Relaxed structures from a DFT study of interstitial H near the interface of orthorhombic HfO2(100) on amorphous SiO2

They can include metastable forms and reference structures, such as a clean host or a free molecule. Learned potentials proposed many of the starting structures, and made any amorphous part.

A periodic cell (HHf100O348Si74, charge -1), relaxed in HSE06:
523
Lattice="11.312 11.2991 0 -11.2096 11.2991 0 0 0 25.829" pbc="T T T"
O -1.616 7.971 0.016
O -0.096 10.219 0.039
O -1.558 19.274 0.012
O -0.037 21.519 0.039
O -4.495 12.379 0.148
O 2.874 6.01 0.169
O -6.32 7.643 0.223
O 4.94 7.639 0.219
O 6.77 12.371 0.15
O 2.929 17.31 0.153
O 0.34 6.765 0.329
O -4.021 8.848 0.271
O 7.241 8.845 0.257
O -1.935 13.21 0.294
O 9.329 13.206 0.288
O 0.4 18.069 0.32
O -8.809 10.922 0.39
O 2.445 10.919 0.381
O 4.925 15.448 0.423
O -6.338 15.451 0.423
Hf 2.448 13.135 0.947
Hf -2.185 4.115 0.959
Hf 1.091 4.96 0.969
Hf -8.81 13.137 0.951
Hf -2.13 15.42 0.952
Hf 1.145 16.264 0.966
Hf -7.71 9.3 1.101
Hf 3.546 9.297 1.092
Hf -0.009 8.573 1.196
Hf 0.047 19.872 1.195
Hf 4.62 5.875 1.298
Hf -4.453 10.689 1.264
Hf 6.81 10.68 1.263
Hf 4.67 17.173 1.292
Hf -3.067 7.379 1.41
Hf -0.789 11.909 1.436
Hf 10.477 11.91 1.436
Hf -5.331 14.096 1.357
Hf 5.931 14.091 1.357
Hf -3.012 18.681 1.399
O 8.761 10.71 1.747
O -2.504 10.71 1.751
O -6.986 12.905 1.786
O 4.273 12.904 1.78
O -0.341 15 1.844
O -0.395 3.698 1.851
O -4.707 6.189 1.882
O 1.853 8.43 1.897
O -4.651 17.49 1.875
O 1.909 19.728 1.898
O 0.945 1.092 2.45
O 2.012 3.393 2.431
O -5.944 10.053 2.402
O 5.311 10.053 2.395
O 0.994 12.39 2.445
O -3.539 14.624 2.417
O 7.721 14.62 2.421
O 2.065 14.69 2.431
O -2.406 5.591 2.578
O -7.108 7.876 2.649
O -1.373 7.903 2.558
O 4.151 7.875 2.637
O -2.35 16.892 2.564
O -1.323 19.205 2.553
O 3.207 5.565 2.66
O -0.269 10.191 2.672
O -4.748 12.316 2.72
O 6.512 12.313 2.721
O 3.256 16.863 2.652
O -0.213 21.491 2.672
O 0.72 6.118 2.945
O 0.773 17.421 2.937
O -3.78 8.639 2.989
O 7.479 8.652 2.972
O -8.24 10.68 3.019
O 3.017 10.681 3.012
O -5.917 15.304 3.026
O 5.344 15.302 3.027
O -1.492 1.622 3.109
O -1.441 12.924 3.107
Hf 0.262 2.836 3.615
Hf -4.228 5.096 3.647
Hf 2.42 7.295 3.615
Hf -6.614 11.811 3.604
Hf 4.642 11.808 3.599
Hf 0.313 14.136 3.609
Hf -4.173 16.396 3.64
Hf 2.469 18.594 3.616
Hf -2.019 9.655 3.717
Hf 9.243 9.659 3.71
Hf 3.421 4.057 4.017
Hf -0.993 6.276 4.021
Hf -5.624 8.556 3.968
Hf 5.635 8.557 3.958
Hf -9.997 10.834 3.982
Hf 1.261 10.833 3.977
Hf -3.288 13.107 4.018
Hf 7.972 13.105 4.02
Hf 3.473 15.356 4.013
Hf -0.942 17.577 4.013
O -0.958 4.221 4.519
O -5.453 6.5 4.482
O 5.805 6.501 4.468
O 1.252 8.75 4.501
O -3.189 11.057 4.525
O 8.073 11.057 4.524
O -7.723 13.264 4.457
O 3.543 13.266 4.455
O -0.903 15.523 4.513
O 1.304 20.05 4.502
O 0.513 1.283 5.017
O -1.727 8.073 5.049
O -6.212 10.317 5.014
O 5.049 10.317 5.008
O 0.564 12.582 5.01
O -3.933 14.856 5.046
O -1.676 19.374 5.041
O 2.743 5.804 5.113
O 7.327 14.855 5.051
O 2.794 17.101 5.109
O 1.672 3.536 5.208
O -2.822 5.804 5.203
O -7.331 8.049 5.245
O 3.928 8.05 5.228
O -0.58 10.335 5.248
O 1.725 14.833 5.206
O -2.77 17.105 5.181
O -0.531 21.636 5.248
O -5.051 12.594 5.3
O 6.214 12.593 5.307
O 0.177 6.51 5.723
O -4.335 8.793 5.678
O 6.924 8.793 5.664
O -8.8 11.046 5.712
O 2.462 11.048 5.701
O -2.079 13.318 5.747
O -6.553 15.547 5.713
O 4.71 15.55 5.714
O 0.229 17.811 5.714
O 9.182 13.32 5.751
Hf -2.191 4.069 6.286
Hf 4.559 6.323 6.266
Hf 0.082 8.595 6.264
Hf 6.827 10.848 6.269
Hf -4.437 10.854 6.271
Hf -8.917 13.092 6.269
Hf 2.345 13.091 6.264
Hf -2.141 15.371 6.278
Hf 4.603 17.619 6.273
Hf 0.121 19.896 6.26
Hf -3.175 7.397 6.59
Hf -7.628 9.638 6.609
Hf 3.632 9.636 6.599
Hf -0.889 11.925 6.603
Hf 10.368 11.922 6.611
Hf -3.128 18.694 6.58
Hf 1.363 5.113 6.657
Hf -5.376 14.167 6.656
Hf 5.885 14.166 6.655
Hf 1.406 16.409 6.653
O -4.864 6.208 7.11
O 1.915 8.522 7.131
O -4.802 17.489 7.081
O 1.959 19.822 7.13
O -0.362 3.96 7.161
O -2.62 10.781 7.16
O 8.638 10.784 7.161
O -7.095 13.025 7.171
O 4.163 13.039 7.173
O -0.311 15.249 7.153
O 0.828 1.131 7.582
O -1.394 7.926 7.629
O -5.869 10.197 7.631
O 5.391 10.206 7.631
O 0.883 12.426 7.572
O -1.35 19.226 7.619
O 3.153 5.64 7.679
O -3.597 14.718 7.694
O 7.659 14.727 7.703
O 3.195 16.936 7.676
O -2.516 5.665 7.817
O -7.006 7.941 7.846
O 4.264 7.946 7.816
O -0.264 10.17 7.801
O -2.456 16.958 7.787
O -0.219 21.469 7.806
O 1.986 3.375 7.902
O -4.71 12.447 7.936
O 6.548 12.456 7.945
O 2.034 14.674 7.906
O 0.776 6.232 8.342
O -3.76 8.525 8.326
O 7.493 8.526 8.305
O 3.07 10.782 8.347
O 0.82 17.534 8.329
O -1.523 1.739 8.41
O -8.197 10.768 8.363
O -1.468 13.028 8.409
O -5.968 15.229 8.41
O 5.291 15.239 8.415
Hf 0.188 2.867 8.926
Hf -4.338 5.194 8.896
Hf 2.531 7.383 8.888
Hf -2.064 9.694 8.861
Hf 9.184 9.679 8.871
Hf -6.486 11.934 8.934
Hf 4.772 11.938 8.932
Hf 0.233 14.164 8.927
Hf -4.277 16.491 8.892
Hf 2.535 18.696 8.867
Hf -10.044 10.767 9.146
Hf 1.229 10.77 9.136
Hf -1.081 6.387 9.168
Hf -1.051 17.688 9.169
Hf 3.42 4.027 9.339
Hf -5.581 8.662 9.277
Hf 5.671 8.673 9.267
Hf -3.308 13.208 9.33
Hf 7.953 13.213 9.335
Hf 3.463 15.315 9.334
O 5.673 6.583 9.606
O 1.222 8.722 9.642
O -5.586 6.57 9.678
O 1.248 20.022 9.653
O -0.996 4.322 9.796
O -0.92 15.611 9.81
O -3.015 11.206 9.941
O 8.237 11.214 9.938
O -7.708 13.234 9.952
O 3.57 13.248 9.963
O 0.618 1.209 10.091
O 0.681 12.507 10.081
O 2.751 5.806 10.247
O -1.695 8.129 10.215
O -6.109 10.426 10.215
O 5.123 10.442 10.227
O 2.772 17.107 10.235
O -1.673 19.414 10.205
O -0.588 10.33 10.333
O -2.801 17.215 10.323
O -0.554 21.626 10.341
O -2.878 5.95 10.377
O -3.933 14.979 10.369
O 7.327 15.001 10.391
O 3.895 8.147 10.493
O -7.397 8.163 10.522
O 1.593 3.529 10.584
O -5.053 12.74 10.582
O 6.212 12.753 10.595
O 1.659 14.818 10.598
O -4.29 8.911 10.945
O 6.945 8.931 10.929
O 0.013 6.53 10.993
O -6.601 15.534 11.038
O 4.683 15.588 11.036
O 0.054 17.825 10.986
O -2.145 2.204 11.128
O -8.999 10.817 11.097
O 2.28 10.809 11.087
O -2.104 13.487 11.132
Hf 0.133 8.621 11.412
Hf 4.49 17.677 11.423
Hf 0.111 19.906 11.422
Hf -2.239 4.26 11.47
Hf 4.606 6.356 11.473
Hf 2.218 12.831 11.484
Hf -9.043 12.85 11.479
Hf -2.217 15.562 11.475
Hf -4.56 10.923 11.638
Hf 6.705 10.929 11.637
Hf -1.266 11.7 11.649
Hf 10 11.708 11.658
Hf 1.293 5.273 11.819
Hf -3.055 7.533 11.822
Hf 1.271 16.539 11.828
Hf -3.165 18.766 11.867
O -4.753 17.437 11.996
O -4.902 6.335 12.142
Hf 5.944 14.347 12.088
Hf -5.31 14.354 12.084
Hf 3.385 9.407 12.248
O 1.821 8.19 12.264
Hf -7.959 9.458 12.294
O 1.825 19.516 12.28
O -0.428 3.996 12.475
O -0.394 15.263 12.478
O 0.287 1.485 12.591
O -2.826 11.031 12.556
O 8.423 11.084 12.565
O 0.341 12.768 12.586
O 3.069 5.792 12.818
O 3.041 17.099 12.803
O -1.386 8.152 12.863
O -0.293 10.282 12.902
O -7.756 12.306 12.93
O 3.517 12.349 12.94
O -1.401 19.453 12.853
O -0.281 21.579 12.91
O -2.497 5.787 12.962
O 4.675 7.761 13.043
O -6.117 10.354 13.037
O 5.16 10.379 13.043
O -2.416 17.072 12.957
O -5.133 12.551 13.082
O 6.127 12.577 13.101
O 1.911 3.283 13.216
O -6.662 7.707 13.152
O 1.939 14.578 13.246
O -3.755 15.089 13.194
O 7.513 15.089 13.2
Si 0.297 2.885 13.374
Si 0.33 14.158 13.386
O -3.989 8.24 13.527
O 7.243 8.247 13.525
Si -5.177 7.2 13.551
O -6.66 14.69 13.577
O 4.591 14.738 13.568
O 0.842 5.839 13.736
Si -6.436 11.812 13.735
Si 4.824 11.827 13.745
O 0.837 17.125 13.747
Si -0.929 9.249 13.989
Si -0.947 20.54 13.982
Si -3.458 5.138 14.117
Si 5.924 7.576 14.136
O 2.747 9.829 14.12
Si -3.487 16.497 14.059
O -8.574 9.843 14.165
Si 2.319 6.103 14.285
Si 2.309 17.412 14.291
Si 3.168 3.496 14.352
Si 3.21 14.811 14.355
O -4.812 17.317 14.541
O -4.792 5.985 14.597
O -0.238 2.709 14.839
O 0.344 8.698 14.8
O -0.23 13.96 14.839
O 0.326 20.004 14.811
Si 1.923 8.903 15.127
O -2.051 9.591 15.106
O 9.147 9.604 15.1
O 2.931 16.184 15.149
O 2.892 4.862 15.159
O 2.583 7.419 15.155
O 2.559 18.724 15.171
Si 1.898 20.207 15.157
H 5.473 8.175 15.398
O -6.461 11.97 15.365
O 4.805 11.983 15.375
O -8.38 13.628 15.431
O -2.613 16.328 15.426
O -2.576 4.977 15.459
O 2.902 13.657 15.455
O -10.84 11.609 15.951
O 0.435 11.598 15.969
Si -0.222 1.787 16.16
Si -0.201 13.057 16.174
Si -7.139 13.115 16.323
Si 4.145 13.133 16.336
O -1.764 7.344 16.425
O -1.75 18.663 16.425
O -6.21 14.45 16.494
O 5.091 14.457 16.512
Si -2.039 8.935 16.599
O 1.851 9.519 16.646
O -1.751 12.846 16.581
O 9.534 12.905 16.557
Si -2.049 20.248 16.593
Si -1.873 5.762 16.698
Si -1.88 17.072 16.66
O 1.82 20.815 16.68
O -0.477 5.015 17.037
O -0.487 16.303 16.99
Si 0.617 10.447 17.116
Si 0.594 21.771 17.12
O -3.77 14.382 17.244
O 0.563 2.639 17.286
O 0.569 13.933 17.291
O 7.523 14.382 17.3
O -3.459 9.154 17.406
O 7.739 9.158 17.397
O -0.788 9.643 17.368
O -0.818 20.984 17.369
Si -5.223 14.89 17.691
Si 6.064 14.892 17.722
O -7.558 12.684 17.836
O 3.727 12.696 17.847
Si -2.584 13.473 17.808
Si 8.726 13.475 17.825
Si -0.204 3.81 18.095
O -2.655 5.563 18.082
Si -0.21 15.12 18.071
O -5.171 16.46 18.107
O 6.121 16.466 18.124
O -2.637 16.875 18.062
O 0.971 11.248 18.482
O -10.411 11.312 18.476
O 8.119 12.239 18.649
O -1.552 3.094 18.678
O -3.242 12.278 18.66
O -1.556 14.402 18.655
Si -4.179 8.913 18.865
Si 7.031 8.912 18.859
Si -3.946 5.81 18.979
O -5.689 14.062 18.996
O 5.591 14.065 19.024
Si -3.927 17.109 18.958
O -5.794 9.056 19.151
O 5.42 9.064 19.16
O 0.674 4.318 19.323
O -3.953 7.38 19.268
O 7.252 7.377 19.256
Si -6.987 13.156 19.296
Si 4.292 13.155 19.311
O 0.666 15.637 19.298
O 1.25 6.893 19.677
O 1.322 18.184 19.653
O -3.468 9.944 19.888
O 7.757 9.932 19.882
Si 0.333 10.93 19.929
O -1.209 11.292 19.93
Si -2.789 11.403 19.932
Si 8.465 11.374 19.961
O 0.614 20.647 20.027
Si 0.375 22.222 19.951
O 0.499 9.352 20.099
O 10.035 11.215 20.112
O -6.521 11.853 20.102
O 4.759 11.853 20.118
O -7.941 13.967 20.345
Si 1.186 16.724 20.336
O -3.821 5.068 20.401
Si 1.16 5.426 20.356
O -8.173 8.7 20.375
O 3.047 8.724 20.391
O 3.332 13.961 20.355
O -3.78 16.367 20.379
Si 1.603 19.513 20.534
Si 1.517 8.222 20.565
Si -6.57 8.784 20.571
Si 4.653 8.787 20.582
O 2.636 5.105 20.891
O 2.652 16.378 20.881
O -10.197 11.735 21.116
O 1.006 11.761 21.122
O 7.985 12.203 21.235
O -6.139 15.627 21.199
O 5.104 15.672 21.194
O -6.06 7.444 21.325
O 5.158 7.438 21.326
O -3.186 12.195 21.257
Si 3.552 3.897 21.398
Si 3.596 15.201 21.399
O 0.223 16.82 21.638
O 0.19 5.497 21.655
O -6.205 9.924 21.666
O 5.03 9.918 21.683
Si -6.524 11.493 21.682
Si 4.717 11.488 21.697
Si -4.638 15.919 21.664
Si 6.608 15.926 21.675
O 1.06 7.917 22.09
O 1.117 19.232 22.057
O -3.969 14.573 22.231
O 7.244 14.568 22.245
O 3.287 11.754 22.332
O -7.937 11.759 22.356
Si -3.956 12.979 22.4
Si 7.262 12.975 22.412
Si -9.513 11.96 22.544
Si 1.717 11.971 22.539
O -5.449 12.378 22.495
O 5.772 12.37 22.542
O -4.775 5.776 22.816
Si 0.45 6.598 22.822
O -4.726 17.075 22.797
Si 0.503 17.919 22.802
Si -5.8 7.032 22.872
Si 5.447 7.022 22.867
O 3.34 3.664 22.992
O 3.394 14.966 22.994
O 1.375 2.129 23.141
O 1.417 13.442 23.141
O 4.078 6.683 23.635
O 1.227 10.887 23.648
O 4.132 18.004 23.626
O -0.91 6.743 23.67
O -5.092 8.226 23.73
O 6.157 8.219 23.721
O -10.01 10.878 23.653
O -0.851 18.062 23.663
O -3.125 12.715 23.766
O 8.125 12.714 23.76
O 1.669 17.524 23.83
O 1.613 6.203 23.852
Si 2.496 2.847 24.114
Si 2.545 14.148 24.112
Si 2.873 18.26 24.645
Si 2.82 6.949 24.653
O -7.904 13.042 24.944
O 3.35 13.038 24.938
O 2.653 8.474 25.15
Si -5.393 8.679 25.234
Si 5.864 8.675 25.225
Si -10.107 11.063 25.238
Si 1.143 11.065 25.235
O 2.707 19.781 25.154
Si -1.115 6.426 25.262
Si -3.304 13.226 25.26
Si 7.957 13.219 25.258
Si -1.057 17.732 25.252
O 1.867 3.574 25.478
O -0.625 4.783 25.518
O 1.921 14.874 25.479
O -0.568 16.089 25.511
O -6.061 10.101 25.623
O 5.197 10.097 25.618
O -3.794 14.722 25.617
O 7.466 14.715 25.62
O 0.588 1.227 25.756
O -2.66 5.884 25.81
O 0.633 12.528 25.755
O -2.604 17.189 25.797
